According to RPBE//rev-vdW-DF2, HCOOH* → COOH* + H* on ethylbenzene-precovered Mo(110) (1.7 molecules/nm²) (1.75 nm² cell, PhEt: ethylbenzene) (remark: the barrier may be too high, as the path starts above the reactants' lowest state; the search may have missed a lower arrangement of the layer) has a forward activation barrier from the adsorbed reactant of 0.19 eV and an activation barrier for the back reaction starting from separately adsorbed products of 0.86 eV.